We ran r2SCAN on a Ni substitutional on Sc (Ni_Sc) in bixbyite scandium sesquioxide (8a site, CN = 6 (O), d_avg = 2.12 Å) and found that its nearest-neighbour Ni–O distance, charge state +1 is 1.93 Å, its Ni dopant offset from the lattice site at q = +1 is 0.00 Å, its nearest-neighbour Ni–O distance, charge state -3 is 1.85 Å and its Ni dopant offset from the lattice site at q = -3 is 1.22 Å.
When the protolysis transition state (VCl4 + (CH3)3CNH2 → V((CH3)3CNH)Cl3 + HCl, gas phase) (on the doublet potential energy surface) is calculated with ωB97X-D3(BJ), the V-Cl distance (breaking bond) is 2.90 Å, the MBO of the breaking V–Cl bond is 0.34, the H-N distance (breaking bond) is 1.38 Å, the MBO of the breaking H–N bond is 0.28, the r_V–N (forming bond) is 1.89 Å and the MBO(V···N) for the bond being formed is 0.95.
We ran LAK on r²SCAN geometries on an O atom (bonded to 2 In and 1 Zn; 3.07 Å from the defect) at interstitial H (charge -1; as H on metal; nearest metals In at 1.9 Å, In at 2.2 Å, Ga at 2.9 Å, Zn at 2.9 Å and In at 3.1 Å) in amorphous multicomponent oxide with In, Ga and Zn cations in a mole ratio of 10:1:1 (remark: such values missed their lab check; a learned potential made the glass; usually not the lowest form at this charge) and found that its ¹⁷O quadrupole coupling constant (C_Q) is 3.95 MHz.
We ran HSE06 on a defect pair of interstitial O and a Zr substitutional on Hf (O_i–Zr_Hf) in monoclinic hafnium(IV) oxide (charge +1, spin 1/2, about C1 symmetry, nucleus: Zr with 8 O at 2.10 to 2.29 Å, part of the defect, 2.18 Å from the atom with the most spin) (remark: this charge is never the stable one; the isotropic part lacks core polarization) and found that its axial hyperfine parameter b of ⁹¹Zr (defined by A∥ = a + 2b) is -0.30 MHz.
We ran rev-vdW-DF2 on the reaction Ta(NH3)(Cp)* → Ta(Cp)* + NH3* on N-terminated ε-TaN(10-11) (remark: the barrier may be far too high, as the path may not begin at the reactant's lowest pose) and found that its Ta–N distance in the transition state, breaking bond is 2.98 Å, its ν_imag of the transition state (magnitude, slab frozen) is 80 cm-1, its total net Bader charge of the adsorbed species in the TS geometry is 0.73 e and its ZPE difference between transition state and initial state is 0.05 eV.
When an O atom (in C2H7O2Si; bonded to C and Si; accepting an H bond from O) of the adsorbed product of the step O-SiMe(OMe)2* + H2O → O-SiMe(OH)(OMe)* + MeOH (earlier: SiMe(OMe)3 binds at O-H and loses OMe as MeOH) on amorphous SiO2 with 4.1 OH per nm² (coverage 0.69 per nm²) is calculated with r²SCAN+rVV10 (remark: one small patch, and a learned potential made the glass; the surface is metastable, as it has a lower form; the product may have lower forms), the O-C bond distance is 1.43 Å, the O-Si bond distance is 1.66 Å, the H···A contact length of the accepted hydrogen bond (D = O) is 1.67 Å and the height z (z = 0 at the top heavy atom of the adsorbate-free surface) is 0.1 Å.
When the band of the bend of SH bonded to Ge (one mode per cell) at the reacting site after the step S-H* + MoO2Cl2 → S-MoO2Cl* + HCl on (2×1)-reconstructed Ge(100) surface with each dimer capped by one SH and one H and all SH on the same side of the row (cell area 1.3 nm²) is calculated with PBEsol (remark: the product may have lower forms), the harmonic normal-mode frequency is 719 cm-1.
We ran r2SCAN on a hydroxyl's H at interstitial H (charge -1; with two electrons trapped on metals) in amorphous In-Ga-Zn oxide (In:Ga:Zn = 1:1:2) (remark: such values missed their lab check, which had only other elements; a learned potential made the glass; most sites may ionize in a larger cell; some sites aren't minima in HSE06; most sites include a lasting rearrangement of the glass; most sites are probably less stable than at charge +1) and found that its unsigned quadrupolar coupling C_Q of the ²H nucleus, average of the 12 sites where its oxygen atom has bonds to 1 In and 2 Zn is 0.239 MHz and its mean absolute value of C_Q(H-2) over the 4 sites where its O neighbour is bonded to 3 Zn is 0.223 MHz.
We ran PBEsol on the band of the bend of OH bonded to Ga and In (the highest in wavenumber of 5 such; one mode per cell) at the reacting site after the step O-SiH2(NEt2)* + H2O → O-SiH2(OH)* + HNEt2 (earlier: SiH2(NEt2)2 binds at O-H and loses NEt2 as HNEt2) on OH-terminated amorphous InGaZnO4 (6.9 OH nm⁻²) (cell area 1.2 nm²) (remark: not checked against measurements; one small patch, and a learned potential made the glass; the product may have lower forms) and found that its absolute IR intensity A per cell (E-field perpendicular to the surface) is 4.6 km/mol.
When the F-43m BAs host with cadmium incorporated at 1.56% of the boron lattice positions (5.7×10²⁰ cm⁻³) (periodic charge-neutral doping, pristine r2SCAN lattice constants, SOC not included) is calculated with r2SCAN (remark: not checked against measurements; its carriers are neither clearly free nor bound), the ΔE_C on doping (host-core aligned) is 0.032 eV, the Bloch character retained by the conduction band edge is 97 % and the fraction of the conduction band edge state on cadmium is 0.9 %.
We ran LDA on r²SCAN+rVV10 geometries on the TiN/Al0.67Sc0.33N/TiN stack in short circuit ((0001)-oriented wurtzite film, Ti-terminated (111) electrodes) (8 cation planes thick, ordered alloy with zigzag chains of the rarer cation, rock-salt TiN strained to fit the film, single domain, with 1/3 F added for each outermost cation at its top interface, polarized toward the top interface) (remark: not checked against measurements; the electrode is strained by up to 5.6%; includes any change in the interface's reconstruction) and found that its energy change from the stoichiometric interface (relative to F2 at 0 K, uncorrected) is -4.59 eV per F added.
We ran rev-vdW-DF2 on an ordered monolayer of the thiol C12H26S (R-SH → RS* + H*, R = dodecyl, H* on a surface anion) on adsorbate-free β-phase Ga2O3(010) (grafting density 4.37 molecules/nm², 3 per simulation cell) (remark: this kind of calculation missed its lab check; such tilts were far too large; includes a rearrangement of the surface) and found that its average inclination of the tails to the substrate normal is 38.7 degrees.
When a Ga atom (bonded to 4 O; 3.58 Å from the defect) at interstitial H (charge -1; as a hydroxyl; nearest metals Zn at 2.7 Å, Ga at 2.7 Å, Ga at 2.9 Å, In at 2.9 Å and Ga at 3.2 Å) in amorphous multicomponent oxide with In, Ga and Zn cations in a mole ratio of 1:3:2 is calculated with r2SCAN (remark: not checked against measurements; a learned potential made the glass; metals trap two of the electrons, and in HSE06 such forms are almost never as stable as charge +1; without the cell's charged background, about 0.2 eV higher per unit of positive charge; with the core hole its sign may differ), the Ga 1s binding energy shift in the initial-state approximation, relative to the Ga mean in the pristine film is 0.30 eV and the initial-state Ga 1s core-level shift (CLS) from the same atom's binding energy in the pristine structure is -0.12 eV.
When the aqueous ligand exchange [Mg(H2O)6]²⁺ + Br⁻ → [MgBr(H2O)5]⁺ + H2O is calculated with r²SCAN-D4/SMD//B3LYP-D4 with no outer waters (remark: the same calculation in ωB97M-V/SMD missed its lab check; the method's mean absolute error on like measurements is 10.1 log units), the log10 of the stability constant at 25 °C is 2.5.
We ran optB86b-vdW on r²SCAN geometries on an interstitial Ru atom (Ru_i) in NiSi2 (nickel disilicide) [Fm-3m] (remark: not checked against measurements; it pushes an atom of Ni off its site) and found that its heat of solution of Ru from bulk ruthenium is 0.32 eV.
We ran RPBE on r²SCAN+rVV10 geometries on single cobalt adatom on suspended monolayer TiS2 (1T polytype) without defects (remark: not checked against measurements) and found that its trans-sheet penetration energy barrier measured from the deepest adsorption or binding site is 1.81 eV.